First-principles data

With RPBE//r²SCAN+rVV10, we obtain for the reaction GaH(g) → GaH* (adsorption of a growth species) on adsorbate-free InN(101̄0) (1.61 nm² cell) (remark: not checked against measurements) an adsorption energy E_ads (negative if bound) of -2.22 eV. Calculations on the reaction InCH3(g) → InCH3* (adsorption of a growth species) on clean Ge(001)-(2×1) (2.56 nm² cell) with r²SCAN+rVV10 (remark: not checked against measurements) yield an adsorption energy E_ads (negative if bound) of -2.10 eV.